Simulation summary

Task: estimate the RPBE//r2SCAN+rVV10 result for the reaction Zr(CH3COO)2* + F* + CH3COOH(g) → Zr(CH3COO)3* + HF(g) at a top Zr atom (originally bonded to 6 F) on β-phase ZrF$_{4}$(100) (periodic surface cell, 1.54 nm² in area) (remark: not checked against measurements).
Answer: reaction energy of the ligand's uptake 0.44 eV

Q: What does r2SCAN+rVV10 give for the reaction Hf* + F* + SiH4(g) → HfH* + SiH3F(g) at a top Hf atom (originally bonded to 6 F; already out on the surface, 6.3 Å from its lattice site) on F-terminated m-HfO$_{2}$(-111) (18.3 F nm⁻²) (surface: rebuilt, cell area: 1.31 nm²) (remark: not checked against measurements; the surface has many rebuilt forms, and lower ones may exist; the surface is metastable, as it has a lower form)?
A: The reaction energy of the ligand's uptake is 1.11 eV.